First-principles data

- NaAg4Cl5 (C2/m): DFT-PBE average of the 6 shortest interatomic distances from the Cl site 2.811 Å